| compound | symmetry | case | functional | result |
|---|---|---|---|---|
| Zr2Br3Cl5 | P1 | - | DFT-LDA | calculated band gap 2.79 eV |
| In$_{3}$NAs$_{2}$(100) surface | I-4m2 | film 4.1 angstroms in thickness | r²SCAN | surface energy 0.49 J m-2 |